Calculated properties

With GFN1-xTB (tight binding), we obtain for W₇Re (space group No. 12) a Hill shear modulus of 120.4 GPa, a Hill-averaged Young's modulus of 312.6 GPa, a Poisson's ratio (Voigt–Reuss–Hill average) of 0.298, an aggregate compressional wave velocity VP of 4.827 km s⁻¹, a transverse elastic wave velocity in the polycrystal of 2.588 km s⁻¹ and a θD from the mean sound velocity of 334.5 K.
Calculations on NbTe₄ (space group No. 124) with PBE yield a Hill shear modulus of 20.48 GPa, a Hill-averaged Young's modulus of 50.96 GPa, a single-crystal elastic constant C11 of 73.70 GPa, a single-crystal elastic constant C12 of 15.20 GPa, a single-crystal elastic constant C13 of 9.92 GPa and a single-crystal elastic constant C33 of 81.52 GPa.
With MACE-MPA-0 (machine-learned potential), we obtain for Pb₃ZrTi₂O₉ (space group No. 25) (remark: doubtful: it relaxed to a cell whose proportions differ from the given one's by over 8%) a Hill shear modulus of 32.69 GPa and a Hill-averaged Young's modulus of 84.33 GPa.
With EAM (force field), we obtain for Fe₆AgNi (space group No. 187) a Hill shear modulus of 36.58 GPa, a Hill-averaged Young's modulus of 98.98 GPa, a single-crystal elastic constant C11 of 164.5 GPa, a single-crystal elastic constant C12 of 99.95 GPa, a single-crystal elastic constant C13 of 69.64 GPa and a single-crystal elastic constant C33 of 202.3 GPa.
Calculations on LiPdSi2 (space group Cmcm) with MACE-MPA-0 (machine-learned potential) (remark: doubtful: it relaxed to a cell whose proportions differ from the given one's by over 8%) yield a Hill shear modulus of 16.63 GPa and a Hill-averaged Young's modulus of 46.59 GPa.
With MACE-MPA-0 (machine-learned potential), we obtain for ScCo₃C (space group No. 221) a Hill shear modulus of 76.19 GPa, a Hill-averaged Young's modulus of 199.5 GPa, a single-crystal elastic constant C11 of 308.3 GPa, a single-crystal elastic constant C12 of 106.7 GPa, a single-crystal elastic constant C44 of 63.10 GPa and a Poisson's ratio (Voigt–Reuss–Hill average) of 0.309.
Calculations on Sc₃In₃GaN₇ (space group No. 160) with PET-OMAD-S (machine-learned potential) yield a Hill shear modulus of 111.4 GPa, a Hill-averaged Young's modulus of 279.5 GPa, a single-crystal elastic constant C11 of 351.7 GPa, a single-crystal elastic constant C12 of 129.2 GPa, a single-crystal elastic constant C13 of 94.21 GPa and a single-crystal elastic constant C33 of 369.4 GPa.
With MACE-MPA-0 (machine-learned potential), we obtain for MnVPAs (space group No. 156) a Hill shear modulus of 86.56 GPa, a Hill-averaged Young's modulus of 210.2 GPa, a single-crystal elastic constant C11 of 177.1 GPa, a single-crystal elastic constant C12 of 56.39 GPa, a single-crystal elastic constant C13 of 110.9 GPa and a single-crystal elastic constant C33 of 249.0 GPa.
Calculations on γ-Y₂Si₂O₇ with r2SCAN+rVV10 yield a Hill shear modulus of 65.55 GPa, a Hill-averaged Young's modulus of 170.9 GPa, a total-energy difference E − E_P21/m of -4.19 meV atom⁻¹, a Poisson's ratio (Voigt–Reuss–Hill average) of 0.304 and an aggregate compressional wave velocity VP of 7.549 km s⁻¹. In experiments on Y2Si2O7 (P21/c), the shear modulus is 61 GPa (γ, ceramic), the Young's modulus is 155 GPa (γ, ceramic) and the Poisson's ratio is 0.27 (γ, ceramic).
Calculations on Al4PAs3 (space group Pmm2) (on the lattice of Ga4PAs3) with GFN1-xTB (tight binding) yield a Hill shear modulus of 25.27 GPa, a Hill-averaged Young's modulus of 61.97 GPa, a Poisson's ratio (Voigt–Reuss–Hill average) of 0.226, an aggregate compressional wave velocity VP of 4.729 km s⁻¹, a transverse elastic wave velocity in the polycrystal of 2.813 km s⁻¹ and a θD from the mean sound velocity of 323.1 K.
With PET-MAD-S 1.6 (machine-learned potential), we obtain for Li2Ca4AgCd (space group R-3m) a Hill shear modulus of 16.64 GPa, a Hill-averaged Young's modulus of 41.36 GPa, a single-crystal elastic constant C11 of 50.63 GPa, a single-crystal elastic constant C12 of 16.19 GPa, a single-crystal elastic constant C13 of 13.20 GPa and a single-crystal elastic constant C33 of 54.51 GPa.
With SevenNet-l3i5+D3(BJ) (machine-learned potential), we obtain for LuAl3O6 (space group R-3) a Hill shear modulus of 96.77 GPa, a Hill-averaged Young's modulus of 250.1 GPa, a single-crystal elastic constant C11 of 363.0 GPa, a single-crystal elastic constant C12 of 161.8 GPa, a single-crystal elastic constant C13 of 104.0 GPa and a single-crystal elastic constant C33 of 345.5 GPa.
With GFN1-xTB (tight binding), we obtain for Ge13C3 (space group Cm) (remark: doubtful: it relaxed to a cell whose proportions differ from the given one's by over 8%) a Hill shear modulus of 33.21 GPa, a Hill-averaged Young's modulus of 87.61 GPa, a Poisson's ratio (Voigt–Reuss–Hill average) of 0.319, a calculated Vickers hardness (empirical relation) of 5.014 GPa, an aggregate compressional wave velocity VP of 4.948 km s⁻¹ and a transverse elastic wave velocity in the polycrystal of 2.550 km s⁻¹.
Calculations on ZrGeO₄ (space group No. 119) with MACE-MPA-0+D3(BJ) (machine-learned potential) yield a Hill shear modulus of 53.58 GPa, a Hill-averaged Young's modulus of 145.5 GPa, a single-crystal elastic constant C11 of 268.6 GPa, a single-crystal elastic constant C12 of 111.6 GPa, a single-crystal elastic constant C13 of 135.2 GPa and a single-crystal elastic constant C33 of 238.9 GPa.
With PET-OMat-S (machine-learned potential), we obtain for CuCdZn₂O₄ (space group No. 156) a Hill shear modulus of 27.65 GPa, a Hill-averaged Young's modulus of 76.78 GPa, a single-crystal elastic constant C11 of 150.1 GPa, a single-crystal elastic constant C12 of 94.86 GPa, a single-crystal elastic constant C13 of 91.75 GPa and a single-crystal elastic constant C33 of 175.3 GPa.
With MACE-MPA-0+D3(BJ) (machine-learned potential), we obtain for Ga₂InAl₂N₅ (space group No. 160) a Hill shear modulus of 133.8 GPa, a Hill-averaged Young's modulus of 335.2 GPa, a single-crystal elastic constant C11 of 425.7 GPa, a single-crystal elastic constant C12 of 145.4 GPa, a single-crystal elastic constant C13 of 101.7 GPa and a single-crystal elastic constant C33 of 480.1 GPa.
Calculations on InAlSe₃ (space group No. 194) with SevenNet-l3i5 (machine-learned potential) yield a Hill shear modulus of 18.12 GPa, a Hill-averaged Young's modulus of 49.34 GPa, a single-crystal elastic constant C11 of 81.25 GPa, a single-crystal elastic constant C12 of 62.71 GPa, a single-crystal elastic constant C13 of 37.84 GPa and a single-crystal elastic constant C33 of 95.05 GPa.
With CHGNet 0.3.0 (machine-learned potential), we obtain for SnHfO₄ (space group No. 65) a Hill shear modulus of 70.36 GPa, a Hill-averaged Young's modulus of 185.7 GPa, a Poisson's ratio (Voigt–Reuss–Hill average) of 0.320, an aggregate compressional wave velocity VP of 5.806 km s⁻¹, a transverse elastic wave velocity in the polycrystal of 2.987 km s⁻¹ and a θD from the mean sound velocity of 427.1 K.
Calculations on YScAlN₃ (space group No. 156) with PET-MAD-S 1.6 (machine-learned potential) yield a Hill shear modulus of 121.4 GPa, a Hill-averaged Young's modulus of 299.9 GPa, a single-crystal elastic constant C11 of 356.4 GPa, a single-crystal elastic constant C12 of 124.8 GPa, a single-crystal elastic constant C13 of 78.78 GPa and a single-crystal elastic constant C33 of 422.7 GPa.
With SevenNet-0 (machine-learned potential), we obtain for ordered In₀.₅Ga₀.₅Sb (space group No. 46) a Hill shear modulus of 12.97 GPa, a Hill-averaged Young's modulus of 34.78 GPa, a highest Γ-point phonon frequency of the simulation cell of 170.8 cm⁻¹, a configurational energy (P4̄m2 ordering taken as zero) of 1.765 meV atom⁻¹, a Poisson's ratio (Voigt–Reuss–Hill average) of 0.341 and a calculated Vickers hardness (empirical relation) of 1.958 GPa.
With MACE-MPA-0 (machine-learned potential), we obtain for CoAuNi₂Ge₄ (space group No. 6) a Hill shear modulus of 41.88 GPa, a Hill-averaged Young's modulus of 111.7 GPa, a Poisson's ratio (Voigt–Reuss–Hill average) of 0.334, an aggregate compressional wave velocity VP of 4.252 km s⁻¹, a transverse elastic wave velocity in the polycrystal of 2.123 km s⁻¹ and a θD from the mean sound velocity of 288.6 K.
With MACE-MPA-0 (machine-learned potential), we obtain for CdZnSn₂Sb₄ (space group No. 39) a Hill shear modulus of 11.32 GPa, a Hill-averaged Young's modulus of 30.96 GPa, a highest Γ-point phonon frequency of the simulation cell of 175.8 cm⁻¹, a configurational energy (I4̄ ordering taken as zero) of 18.26 meV atom⁻¹, a Poisson's ratio (Voigt–Reuss–Hill average) of 0.368 and an aggregate compressional wave velocity VP of 3.144 km s⁻¹.
With rigid-ion Morse (force field), we obtain for cubic BaTiO₃ a Hill shear modulus of 87.75 GPa, a Hill-averaged Young's modulus of 223.2 GPa, a single-crystal elastic constant C11 of 227.4 GPa, a single-crystal elastic constant C12 of 130.5 GPa and a single-crystal elastic constant C44 of 130.5 GPa. In experiments on BaTiO3 (Pm-3m), the Young's modulus is 120 GPa (cubic, ceramic, above Tc), the C11 is 214 GPa (cubic), the C12 is 140 GPa (cubic) and the C44 is 108 GPa (cubic, single crystal, paraelectric phase). In experiments on BaTiO3 (tetragonal, P4mm), the shear modulus is 67 GPa (293 K, polycrystal average from single-crystal data).
Calculations on AgCuSn (space group No. 139) with PET-OMat-S (machine-learned potential) yield a Hill shear modulus of 23.08 GPa, a Hill-averaged Young's modulus of 63.32 GPa, a single-crystal elastic constant C11 of 101.7 GPa, a single-crystal elastic constant C12 of 71.33 GPa, a single-crystal elastic constant C13 of 66.42 GPa and a single-crystal elastic constant C33 of 131.6 GPa.
Calculations on Hf₄Ti₂CN₅ (space group No. 164) with PET-OMAD-S (machine-learned potential) yield a Hill shear modulus of 144.1 GPa, a Hill-averaged Young's modulus of 361.7 GPa, a single-crystal elastic constant C11 of 460.0 GPa, a single-crystal elastic constant C12 of 158.8 GPa, a single-crystal elastic constant C13 of 110.4 GPa and a single-crystal elastic constant C33 of 535.8 GPa.
Calculations on ZnCl₂ (space group No. 166) with r2SCAN+D3(BJ)-ATM yield a Hill shear modulus of 12.86 GPa, a Hill-averaged Young's modulus of 33.10 GPa, a single-crystal elastic constant C11 of 82.88 GPa, a single-crystal elastic constant C12 of 32.93 GPa and a single-crystal elastic constant C13 of 7.86 GPa.
Calculations on marcasite-type RuP2 (space group Pnnm) with PET-MAD-S 1.6 (machine-learned potential) yield a Hill shear modulus of 122.0 GPa, a Hill-averaged Young's modulus of 281.5 GPa, a Poisson's ratio (Voigt–Reuss–Hill average) of 0.153, an aggregate compressional wave velocity VP of 6.954 km s⁻¹, a transverse elastic wave velocity in the polycrystal of 4.450 km s⁻¹ and a θD from the mean sound velocity of 595.0 K.
With PET-OMAD-S (machine-learned potential), we obtain for ZnZrH₆ (space group No. 166) a Hill shear modulus of 32.06 GPa, a Hill-averaged Young's modulus of 86.65 GPa, a single-crystal elastic constant C11 of 177.9 GPa, a single-crystal elastic constant C12 of 59.98 GPa, a single-crystal elastic constant C13 of 59.28 GPa and a single-crystal elastic constant C33 of 161.2 GPa.
Calculations on CoAl₂Ni (space group No. 8) with SevenNet-l3i5 (machine-learned potential) yield a Hill shear modulus of 63.64 GPa, a Hill-averaged Young's modulus of 170.4 GPa, a Poisson's ratio (Voigt–Reuss–Hill average) of 0.339, an aggregate compressional wave velocity VP of 6.677 km s⁻¹, a transverse elastic wave velocity in the polycrystal of 3.296 km s⁻¹ and a θD from the mean sound velocity of 479.1 K.
Calculations on SrEu₃O₄ (space group No. 221) (lattice parameters set to BaEu₃O₄ values) with MACE-MPA-0 (machine-learned potential) yield a Hill shear modulus of 46.27 GPa, a Hill-averaged Young's modulus of 109.7 GPa, a single-crystal elastic constant C11 of 106.8 GPa, a single-crystal elastic constant C12 of 33.69 GPa, a single-crystal elastic constant C44 of 54.19 GPa and a Poisson's ratio (Voigt–Reuss–Hill average) of 0.185.
With MACE-MPA-0 (machine-learned potential), we obtain for CdSnO₃ (space group No. 29) a Hill shear modulus of 54.84 GPa, a Hill-averaged Young's modulus of 145.6 GPa, a Poisson's ratio (Voigt–Reuss–Hill average) of 0.328, an aggregate compressional wave velocity VP of 5.450 km s⁻¹, a transverse elastic wave velocity in the polycrystal of 2.760 km s⁻¹ and a θD from the mean sound velocity of 393.0 K. Experimentally, CdSnO3 (perovskite structure, Pnma) has a longitudinal speed of sound of 6.33 km/s (polycrystal) and a transverse speed of sound of 3.38 km/s (polycrystal).
With SevenNet-0 (machine-learned potential), we obtain for CoAgCu6 (space group P4/mmm) a Hill shear modulus of 34.70 GPa, a Hill-averaged Young's modulus of 95.38 GPa, a single-crystal elastic constant C11 of 156.4 GPa, a single-crystal elastic constant C12 of 112.7 GPa, a single-crystal elastic constant C13 of 113.8 GPa and a single-crystal elastic constant C33 of 144.6 GPa.